DFT results

DFT (r2SCAN) predicts that a neutral Rh vacancy in Rh$_{2}$InSi in P4/mmm (32-atom cell) has a mean outward shift of the defect site's first shell of neighbours of -0.050 Å and a largest shift of a host atom of 0.140 Å. DFT (PBEsol) gives a neutral As-on-In antisite (next to 6 As) in In3As2Sb in P-3m1 (24-atom cell) a mean outward shift of the defect site's first shell of neighbours of -0.103 Å and a largest shift of a host atom of 0.105 Å. DFT (r2SCAN) gives a neutral In vacancy (next to 4 As) in In2Ga4As5Sb in Pm (24-atom cell) a mean outward shift of the defect site's first shell of neighbours of -0.220 Å and a largest shift of a host atom of 0.260 Å. DFT (r2SCAN) gives a neutral Fe vacancy in Ba$_{2}$FeNbO$_{6}$ (barium iron niobate) in Fm$\bar{3}$m (40-atom cell) (remark: not the ground state) a mean outward shift of the defect site's first shell of neighbours of 0.116 Å and a largest shift of a host atom of 0.116 Å. DFT (r2SCAN) gives a neutral In vacancy (next to 1 As and 3 P) in ordered InP$_{0.75}$As$_{0.25}$ in Pmm2 (32-atom cell) a mean outward shift of the defect site's first shell of neighbours of -0.193 Å and a largest shift of a host atom of 0.354 Å. DFT (PBEsol) predicts that a neutral Sn antisite on the Fe site in MnFe$_{2}$Sn in R$\bar{3}$m (32-atom cell) (remark: doubtful) has a mean outward shift of the defect site's first shell of neighbours of 0.057 Å and a largest shift of a host atom of 0.288 Å. DFT (PBEsol) gives a neutral Zn vacancy (site 3 of 8) in ordered ZnS$_{0.625}$Se$_{0.125}$Te$_{0.25}$ in P3m1 (48-atom cell) a mean outward shift of the defect site's first shell of neighbours of -0.139 Å and a largest shift of a host atom of 0.258 Å. r²SCAN+D3(BJ) gives a neutral Sb vacancy (site 1 of 3) in ScSb3Se6 in Cm (30-atom cell) a mean outward shift of the defect site's first shell of neighbours of 0.037 Å and a largest shift of a host atom of 0.194 Å. hybrid DFT (HSE06) gives a neutral Mg-on-Hf antisite in Mg2HfO4 in I41/amd (28-atom cell) a mean outward shift of the defect site's first shell of neighbours of 0.069 Å and a largest shift of a host atom of 0.083 Å. DFT (r2SCAN) predicts that a neutral Al vacancy (site 3 of 4) in Sr$_{2}$Zn$_{3}$Al$_{5}$ in P$\bar{4}$m2 (30-atom cell) has a mean outward shift of the defect site's first shell of neighbours of -0.132 Å and a largest shift of a host atom of 0.149 Å. DFT (PBEsol) gives a neutral S antisite on the In site (next to 1 In, 1 S and 2 Te) in ordered InTe$_{0.5}$S$_{0.5}$ in Pmn2$_{1}$ (32-atom cell) a mean outward shift of the defect site's first shell of neighbours of 0.018 Å and a largest shift of a host atom of 0.425 Å. DFT (r2SCAN) gives a neutral Zn vacancy in La$_{2}$ScZn in P4mm (32-atom cell) a mean outward shift of the defect site's first shell of neighbours of -0.068 Å and a largest shift of a host atom of 0.206 Å. DFT (r2SCAN) gives a neutral W antisite on the Ta site in TaW$_{2}$Mo$_{5}$ in I4/mmm (32-atom cell) a mean outward shift of the defect site's first shell of neighbours of -0.019 Å and a largest shift of a host atom of 0.019 Å. DFT (r2SCAN) predicts that a neutral Ni vacancy in MgNi4P2 in P42/mnm (28-atom cell) has a mean outward shift of the defect site's first shell of neighbours of -0.018 Å and a largest shift of a host atom of 0.069 Å. DFT (r2SCAN) gives a neutral Cu vacancy (4-fold site) in Ba$_{2}$PdCu$_{3}$Sb$_{4}$ in P$\bar{4}$m2 (30-atom cell) a mean outward shift of the defect site's first shell of neighbours of 0.091 Å and a largest shift of a host atom of 0.137 Å. DFT (r2SCAN) gives a neutral Y vacancy (site 1 of 2) in Y$_{2}$ZnGa$_{3}$ in P3m1 (24-atom cell) a mean outward shift of the defect site's first shell of neighbours of -0.068 Å and a largest shift of a host atom of 0.320 Å. DFT (r2SCAN) predicts that a neutral Pd antisite on the Rh site (site 2 of 3) in Y$_{4}$Rh$_{3}$Pd in P4/mmm (32-atom cell) has a mean outward shift of the defect site's first shell of neighbours of 0.029 Å and a largest shift of a host atom of 0.029 Å. DFT (r2SCAN) gives a neutral As vacancy (next to 4 In) in ordered In$_{0.75}$Ga$_{0.25}$P$_{0.25}$As$_{0.75}$ in P1 (32-atom cell) a mean outward shift of the defect site's first shell of neighbours of -0.265 Å and a largest shift of a host atom of 0.587 Å. DFT (r2SCAN) predicts that a neutral Zn vacancy (site 3 of 4) in Mg$_{3}$Zn$_{4}$S$_{2}$Se$_{5}$ in R3m (42-atom cell) has a mean outward shift of the defect site's first shell of neighbours of -0.039 Å and a largest shift of a host atom of 0.079 Å. DFT (r2SCAN) predicts that a neutral Al vacancy in LaCuAlSi$_{2}$ in I$\bar{4}$m2 (25-atom cell) has a mean outward shift of the defect site's first shell of neighbours of -0.149 Å and a largest shift of a host atom of 0.155 Å. DFT (r2SCAN) gives a neutral Mg antisite on the Pd site (site 2 of 3) in Ca$_{2}$MgPd$_{4}$Sb$_{3}$ in P$\bar{4}$m2 (30-atom cell) a mean outward shift of the defect site's first shell of neighbours of 0.116 Å and a largest shift of a host atom of 0.141 Å. DFT (r2SCAN) predicts that a neutral Ti vacancy in TiAu$_{4}$Zn$_{3}$ in P4/mmm (32-atom cell) has a mean outward shift of the defect site's first shell of neighbours of -0.069 Å and a largest shift of a host atom of 0.072 Å. DFT (r2SCAN) gives a neutral Sr vacancy in SrZn$_{2}$Al$_{6}$ in P4/mmm (36-atom cell) a mean outward shift of the defect site's first shell of neighbours of -0.045 Å and a largest shift of a host atom of 0.110 Å. r²SCAN+D3(BJ) predicts that a neutral S-on-Se antisite in Ta2ReS5Se in Cm (36-atom cell) has a mean outward shift of the defect site's first shell of neighbours of -0.018 Å and a largest shift of a host atom of 0.042 Å. DFT (r2SCAN) predicts that a neutral K vacancy (3-fold site) in K$_{2}$PbSnAs$_{2}$ in P3m1 (24-atom cell) has a mean outward shift of the defect site's first shell of neighbours of 0.003 Å and a largest shift of a host atom of 0.046 Å. DFT (r2SCAN) predicts that a neutral Al-on-In antisite (site 1 of 2) in In3AlAs4 in R-3m (32-atom cell) has a mean outward shift of the defect site's first shell of neighbours of -0.133 Å and a largest shift of a host atom of 0.140 Å. r²SCAN+D3(BJ) gives a neutral Te vacancy (site 5 of 6) in TaTe$_{3}$ in P2$_{1}$/m (32-atom cell) a mean outward shift of the defect site's first shell of neighbours of 0.093 Å and a largest shift of a host atom of 0.193 Å. DFT (r2SCAN) gives a neutral Cl vacancy in ordered LiCl$_{0.5}$Br$_{0.5}$ in P$\bar{4}$m2 (32-atom cell) a mean outward shift of the defect site's first shell of neighbours of -0.052 Å and a largest shift of a host atom of 0.067 Å. DFT (r2SCAN) predicts that a neutral Ag antisite on the Bi site in Cs$_{4}$Ag$_{2}$PBi in Amm2 (32-atom cell) has a mean outward shift of the defect site's first shell of neighbours of 0.298 Å and a largest shift of a host atom of 0.473 Å. DFT (r2SCAN) gives a neutral O vacancy in Ba$_{3}$SbO$_{6}$ in R$\bar{3}$ (30-atom cell) a mean outward shift of the defect site's first shell of neighbours of -0.033 Å and a largest shift of a host atom of 1.253 Å. hybrid DFT (HSE06) gives a neutral Ca vacancy in CaCrP$_{2}$O$_{7}$ in P$\bar{1}$ (44-atom cell) (remark: not the ground state) a mean outward shift of the defect site's first shell of neighbours of 0.244 Å and a largest shift of a host atom of 1.068 Å. DFT (r2SCAN) gives a neutral Mg antisite on the Cu site (site 1 of 2) in MgCu$_{6}$Al in P$\bar{6}$m2 (24-atom cell) a mean outward shift of the defect site's first shell of neighbours of 0.054 Å and a largest shift of a host atom of 0.103 Å.